1. HfZrO₄ (space group Pc, No. 7), complex of an interstitial hydrogen atom and lanthanum substituting for hafnium, polar orthorhombic phase, Hf and Zr in alternate (001) planes, charge +1, spin 1/2, about C1 symmetry, nucleus: Hf with 7 O at 2.03 to 2.25 Å, 2.09 Å from the atom with the most spin: DFT-HSE06 (remark: a lower, rearranged state exists; the isotropic part lacks core polarization) principal component of A(¹⁷⁷Hf) with the smallest absolute value -23.7 MHz, principal component of A(¹⁷⁷Hf) with the second-largest magnitude -25.3 MHz, principal component of A(¹⁷⁷Hf) with the largest absolute value -27.1 MHz
2. monoclinic HfO₂, complex of yttrium substituting for hafnium and carbon substituting for oxygen, charge +2, spin 1/2, on the O site with 3 Hf at a mean 2.08 Å, about C1 symmetry, nucleus: Hf with 7 O at 2.09 to 2.20 Å, 2.92 Å from the atom with the most spin: DFT-HSE06 (remark: the isotropic part lacks core polarization) principal component of A(¹⁷⁷Hf) with the smallest absolute value 17.8 MHz, principal component of A(¹⁷⁷Hf) with the second-largest magnitude 18.0 MHz, principal component of A(¹⁷⁷Hf) with the largest absolute value 24.3 MHz
3. HfSiO₄ (space group I4₁/amd, No. 141), complex of fluorine substituting for oxygen and boron substituting for silicon, charge +1, spin 1/2, about Cs symmetry, nucleus: Hf with 8 O at 2.10 to 2.31 Å, 4.01 Å from the atom with the most spin: DFT-HSE06 (remark: the isotropic part lacks core polarization) principal component of A(¹⁷⁷Hf) with the smallest absolute value -6.09 MHz, principal component of A(¹⁷⁷Hf) with the second-largest magnitude -8.19 MHz, principal component of A(¹⁷⁷Hf) with the largest absolute value -8.64 MHz